Crystal	Space group	Case	Functional	Remark	Result
zinc-blende GaSb	F-43m	vanadium (V, which isn't a vacancy) on Ga's site, net spin 2 μB at charge 0 and 3 μB at charge -1	DD-r2SCAN	-	ΔQ in the one-dimensional configuration coordinate diagram (0/-1) 3.54 amu^½ Å; largest single-atom relaxation between charge states 0 and -1 0.20 Å
O_i in a-InGaZnO4 (quench rate 3 K/ps)	-	mean over sites	HSE06 + transition-state theory with r2SCAN prefactors	a learned potential made the glass; not checked against measurements; it may sooner change its charge at most sites; a lower hop is often missed	log10 of the O-O bond-switching rate per second to another O pair over the lowest barrier, charge 0, T = 100 °C -4.6; log10 of the O-O bond-switching rate per second to another O pair over the lowest barrier, charge 0, T = 250 °C 0.5; log10 of the O-O bond-switching rate per second to another O pair over the lowest barrier, charge 0, T = 400 °C 3.3